{"compound": "NbTa2CN2", "space_group": "#6", "method": "r²SCAN+SOC", "DOS within ~0.2 eV of EF [states/eV per atom]": 0.215}
{"compound": "TaNi", "space_group": "P4/nmm", "method": "PBEsol", "DOS within ~0.2 eV of EF [states/eV per atom]": 0.542, "Fermi-surface average of vF [10⁵ m/s]": 4.344, "isotropic shear modulus μ (Hill approximation) [GPa]": 86.96, "Hill-averaged Young's modulus [GPa]": 231.7, "elastic tensor component C11 [GPa]": 298.0, "elastic tensor component C12 [GPa]": 205.6}